First-principles data

TS for gas-phase activation of CH3CH2I by Rh(CH2CHCH2)(CO) via oxidative addition to form Rh(CH2CHCH2)(C2H5)I(CO), reaction path with 2S+1 = 1
functional: ωB97X-D3(BJ)
d(C–I) of the breaking bond: 2.34 Å
Mayer bond order (MBO) of the C–I bond being broken: 0.70
r(Rh–C) for the bond being formed: 2.28 Å
Mayer bond order of the forming Rh-C bond: 0.37
r(Rh–I) for the bond being formed: 2.64 Å
Mayer bond order of the forming Rh-I bond: 0.58

Ir(111), with a quarter layer of O in fcc hollows (2×2), P atom (in Cl2P; bonded to 2 Cl, and to O and Ir of the surface) of reacted PCl3 (split into Cl2P (on Ir and O) and Cl (on Ir)), coverage 0.98 per nm²
functional: PBEsol ΔSCF on r2SCAN+rVV10 geometries
remark: its lab check passed, but had no case like this; other products may be lower
EB(P 2p3/2) (EF = 0, calibrated to one experimental line): 131.80 eV

amorphous In-Ga-Zn oxide (In:Ga:Zn = 5:1:3), O atom (bonded to 3 In at 2.02 to 2.08 Å), defect-free, quenched sample 1
functional: HSE06 on r2SCAN geometries
remark: such values missed their lab check; a learned potential made the glass
¹⁷O quadrupole coupling constant (C_Q): 5.21 MHz

rock salt GaN with Zn on 6.25% of the cation sites and compensating vacancies on 2.08% of the N sites, stress-free, one quasi-random Ga45Zn3N47 cell
functional: r2SCAN+rVV10
remark: this method missed its lab check
energy relative to the wurtzite-type (B4) structure: 800.0 meV per formula unit

amorphous InGaZnO4, Ga atom (neighbours O at 1.87, 1.88, 2.02, 2.03 and 2.09 Å; nearest metal In at 3.03 Å; 2.71 Å from the defect) at interstitial H (charge +1; as a hydroxyl; nearest metals In at 2.5 Å, In at 2.7 Å, In at 2.7 Å, Ga at 2.7 Å and Ga at 2.8 Å)
functional: HSE06 on r2SCAN geometries
remark: such values missed their lab check; a learned potential made the glass
gallium-71 quadrupolar coupling C_Q: -11.4 MHz
electric field gradient asymmetry parameter: 0.50

P21/c monoclinic phase of ZrO2 with Be dopants at 6.25% of cation sites and charge-neutralizing O vacancies at 3.12% of sites, σ = 0, single SQS configuration, Zr30Be2O62
functional: r2SCAN+rVV10
average AIM (Bader) charge of Be: 1.76 e
average AIM (Bader) charge of Zr: 2.68 e
average AIM (Bader) charge of O: -1.35 e

gas-phase dissociative ionization e⁻ + Ru(allyl)2 → Ru(allyl)⁺ + allyl + 2 e⁻
functional: r2SCAN-D4//ωB97X-D3(BJ)
remark: not checked against measurements; a ground state's spin is unsure
thermochemical onset at 0 K: 9.67 eV

monoclinic (P21/c) HfO2 with Ga on 18.8% of the cation sites and compensating vacancies on 4.69% of the O sites, stress-free, one quasi-random Hf26Ga6O61 cell
functional: HSE06 on r2SCAN+rVV10 geometries
remark: not checked against measurements
energy relative to the polar orthorhombic Pca2_1 phase: -91.4 meV per formula unit

bare Ru(0001), surface Ru atom (bonded to H and 9 Ru; level with the adsorbate-free surface's top heavy atom; one of 3 alike) beside reacted HBr (split into Br (on Ru) and H (on Ru)), coverage 0.99 per nm²
functional: r2SCAN on r2SCAN+rVV10 geometries
remark: other products may be lower
Q_Bader of Ru (ground state): 0.03 e
Ru Bader charge (core-hole state, incl. hole charge): -0.26 e

hexagonal La2O3 (P-3m1), Mo on La's site, with the pure elements as reservoirs
functional: hybrid DFT (HSE06)
remark: a hybrid suits this metal reservoir poorly; not checked against measurements
defect formation energy with EF halfway between the VBM and CBM: 4.71 eV
favored charge state for the Fermi level at the gap center: 2 e
defect formation energy at the valence band maximum (q = +4): -3.44 eV
defect formation energy at the valence band maximum (q = +3): -2.91 eV
defect formation energy at the valence band maximum (q = +2): -0.56 eV
defect formation energy at the valence band maximum (q = +1): 2.64 eV

the gas-phase dissociative ionization e⁻ + InH3 → InH2 + H⁺ + 2 e⁻
functional: CCSD(T)//ωB97X-D3(BJ)
remark: not checked against measurements
thermochemical onset at 0 K: 16.64 eV

free-standing ZrO2 slab (parent phase: polar orthorhombic Pca21, orientation: (011), cation layers: 8), c as polar axis, peroxo groups on both surfaces from 3 additional O per 38 Å² on each
functional: PBEsol on r2SCAN+rVV10 geometries
remark: not checked against measurements
E_rel of the parent crystal (reference: bulk monoclinic P21/c): 52.3 meV per cation
vacuum level offset ΔE_vac (positive polar face minus negative polar face): -0.74 eV

aqueous [TiF6]²⁻, octahedral, singlet
functional: ωB97M-V/SMD//B3LYP-D4 with 12 explicit outer waters
total IAO charge on the outer water molecules: -0.37 e

amorphous indium-gallium oxide (1:1 In:Ga), O atom (bonded to 2 In and 2 Ga; 3.21 Å from the defect) at an O vacancy (charge 0; the missing O was bonded to 3 In and 1 Ga; nearest metals Ga at 1.8 Å, In at 1.8 Å, In at 2.2 Å, In at 2.5 Å and Ga at 3.3 Å)
functional: DFT (r2SCAN)
remark: such values missed their lab check; a learned potential made the glass
¹⁷O quadrupole coupling constant (C_Q): -2.06 MHz
electric field gradient asymmetry parameter: 0.53

stack of monoclinic HfO2(001) between TiN(111) electrodes, at interface 1
functional: LAK
remark: one small model of the interface; the same calculation in HSE06 failed its lab check on electron barriers
energy separation of the Fermi level above the oxide valence band maximum: 4.22 eV

methylated amorphous SiO2 (a model of SiOCH), with 2.8 Si-CH3 and 1.4 OH per nm², reaction O-H* + Si2Cl6 → O-SiCl3* + SiHCl3, 1.45 nm² cell, gas at 10 Pa
functional: transition-state theory on r2SCAN+rVV10
remark: this method missed its lab check on sticking probabilities; one patch of a glass that a learned potential made; the slab may have a lower form; with estimated vibrations
log10(r_net / s⁻¹) per site at 150 °C, competing reactions neglected: -14.8
log10(r_net / s⁻¹) per site at 250 °C, competing reactions neglected: -12.4
log10(r_net / s⁻¹) per site at 350 °C, competing reactions neglected: -10.7
log10(r_net / s⁻¹) per site at 450 °C, competing reactions neglected: -9.4

Mo + Tl system (two neutral atoms in free space), zero of energy at infinitely separated atoms, lowest electronic state obtained
functional: scalar-relativistic LDA
remark: not checked against measurements; lacks spin-orbit coupling, which matters here
interaction potential at an internuclear distance of 1.8 Å: 9.076 eV
interaction potential at an internuclear distance of 2 Å: 3.058 eV
interaction potential at an internuclear distance of 2.2 Å: 0.137 eV
interaction potential at an internuclear distance of 2.4 Å: -1.014 eV
interaction potential at an internuclear distance of 2.6 Å: -1.604 eV

vapor-phase elimination of atomic Cl from ZrCl3(NSi2H6) to give ZrCl2(NSi2H6)
functional: r2SCAN-D4//ωB97X-D3(BJ)
remark: not checked against measurements
BDE at 0 K: 5.02 eV

vacancy on the O sublattice at the 180° ferroelectric domain wall on (010) in polar orthorhombic (Pca2₁) Hf0.5Zr0.5O2, unchanged tetragonal pattern, no offset of the polar layers, alternating (001) cation layers, defect of charge 0 at (0.25, 0.75, 0.25) in the nonpolar parent's unit cell, 3-coordinated O site, one defect per 53 Å² of domain wall
functional: PBEsol on r2SCAN+rVV10 geometries
remark: not checked against measurements
binding energy of the defect to the domain wall, positive for attraction: 0.057 eV
magnitude of the defect energy difference between the two domains: 0.012 eV

hydroxylated α-Al2O3(0001), with 15.3 bridging OH per nm², band of the antisymmetric Si-Cl stretch of Cl bonded to Si (mixed with the skeletal bend at Si bonded to three Cl and O; 2 modes per cell) at the reacting site after the step O-H* + SiCl4 → O-SiCl3* + HCl, 1.4 nm² cell
functional: DFT-PBEsol
remark: the product may have lower forms
mean length of the bonds involved in the stretch: 2.069 Å

one bromine atom on free-standing single-layer hexagonal BN containing a single boron vacancy
functional: transition-state theory on rev-vdW-DF2 on r2SCAN+rVV10 geometries
remark: not checked against measurements; the atom probably desorbs more easily than it passes; rough, by a factor of ten or more; no tunnelling
common logarithm of the rate per second of passage over the barrier through the sheet, from where it lands, at 25 °C: -21.9
common logarithm of the rate per second of passage over the barrier through the sheet, from where it lands, at 400 °C: -3.0

gas-phase formation of WO(SiCl3)Cl3 and HCl from WOCl4 and SiHCl3 by silylation
functional: PW6B95-D3(BJ)//ωB97X-D3(BJ)
remark: not checked against measurements
ΔH_rxn at 298 K: 66.7 kJ/mol

Cr2O3 bulk (R-3c), etch reaction 1/2 Cr2O3(s) + 3 Hhfac(g) → Cr(hfac)3(g) + 1.5 H2O(g)
functional: HSE06-D3(BJ)//r2SCAN+rVV10
remark: only r2SCAN+rVV10 has a lab check's verdict
overall reaction energy per atom removed: -0.55 eV

elementary step MoOCl4* → MoOCl3* + Cl* on NH-covered Mo(110) with 5.3 preadsorbed NH per nm², surface cell area 1.12 nm²
functional: harmonic transition-state theory on r2SCAN+rVV10//rev-vdW-DF2
remark: the same calculation in rev-vdW-DF2 missed its lab check on clean surfaces' barriers; the layer rearranges into a higher form than its reference, and a lower one may exist; no saddle, as the path falls straight to the products; may be too fast, as any rise to the separated fragments isn't counted
log10 of the reactive sticking probability at 300 °C, assuming no blocking by the layer: 0.0

the gas-phase ion-pair formation e⁻ + InMe(iBu) → InMe⁻ + iBu⁺ (rearranged) + e⁻
functional: ωB97M-V//ωB97X-D3(BJ)
remark: not checked against measurements
thermochemical onset at 0 K: 7.23 eV

SiCl adsorbed on Rh(211) with an Si precoverage of 23.4 nm⁻², surface cell area 1.07 nm²
functional: r2SCAN+rVV10//rev-vdW-DF2
remark: the same calculation in rev-vdW-DF2 missed its lab check on clean surfaces; the surface itself rearranges; the layer rearranges into a lower form than its reference; an adsorbed state may be short-lived; the slab's lower magnetic state isn't used
formation energy relative to SiH4(g), HCl(g) and H2(g): 2.21 eV
ΔE_ads relative to the clean surface (positive = weaker adsorption): 6.19 eV

polar orthorhombic (Pca21) ZrO2 with Ti on 6.25% of the cation sites, clamped to the polar phase's (001) plane at +1% biaxial strain, in its own lowest orientation, one quasi-random Zr30Ti2O64 cell
functional: DFT (LDA)
remark: not checked against measurements
shortest lattice parameter of the pseudocubic cell: 4.966 Å
bpc (apc ≤ bpc ≤ cpc): 5.045 Å
pseudocubic long-axis length: 5.253 Å

monoclinic (P21/c) HfO2 with Ti on 6.25% of the cation sites, clamped to the polar phase's (111) plane at +3% biaxial strain, in its own lowest orientation, one quasi-random Hf30Ti2O64 cell
functional: DFT-PBEsol
remark: not checked against measurements
shortest lattice parameter of the pseudocubic cell: 4.935 Å
bpc (apc ≤ bpc ≤ cpc): 5.113 Å
pseudocubic long-axis length: 5.303 Å

dissociative ionization of gaseous V(NH2)2 by electron impact to give V(NH2) + NH2⁺ + 2 e⁻
functional: r2SCAN-D4//ωB97X-D3(BJ)
remark: not checked against measurements
thermochemical onset at 0 K: 14.71 eV

Cu + Cs system (two neutral atoms in free space), zero of energy at infinitely separated atoms, lowest electronic state obtained
functional: scalar-relativistic PBE0
remark: not checked against measurements
interaction potential at an internuclear distance of 2.4 Å: -0.780 eV

gaseous CH2FI, name: fluoroiodomethane
functional: PBE0-D3(BJ)//ωB97X-D3(BJ)
remark: not checked against measurements; not a one-electron transition, so may not be a spectrum's first strong band
vertical detachment energy of the anion (weakly bound fragments): 3.15 eV

bare TiN(100), reaction Mo(PhEt)2 → C16H19Mo* + H* (by C-H scission, on the surface's metal atoms; Mo(PhEt)2 = bis(ethylbenzene)molybdenum) at a full inhibitor layer of aniline (bound by aniline → C6H6N* + ½ H2; 4.5 per nm²), 1.78 nm² cell
functional: r2SCAN+rVV10
remark: not checked against measurements; a structure isn't fully relaxed; from a constrained structure, not a true saddle
transition-state energy referenced to the reactants at infinite separation: 3.76 eV
ETS − EIS, with the adsorbed state as initial state (IS): 4.46 eV
ETS(inhibited) − ETS(uninhibited), each at its best site: 3.83 eV